formula; symmetry; system; theory; remark; net spin magnetisation per cell [μ_B]; largest local magnetic moment (spin contribution) [μ_B]
Cd4S3Se; P3m1; point defect As(S) (site 3 of 3), 1/12 substitution; DFT-PBEsol; doubtful: the moment doesn't fit the electron count, so bands are partly filled on this k-mesh; 0.557; 0.127
β-HGaO2; -; point defect Mg(Ga), 1/8 substitution; PBEsol+D3; -; 0.998; 0.137